PbMgCd2Zn2Se6 [Cm] / DFT-HSE06 (remark: doubtful: the cell and its end members may not have kept one structure) / enthalpy of mixing ΔH_mix from the Cm end members PbCd3Zn2Se6 and PbMg3Zn2Se6 -2.652 meV per atom